{"formula": "AsCo2Zn", "sg": "Fm-3m", "xc": "PBEsol", "net magnetic moment μ [Bohr magnetons per atom]": 0.32}
{"formula": "Co2NiPd", "sg": "P-6m2", "xc": "RPBE", "net magnetic moment μ [Bohr magnetons per atom]": 1.17}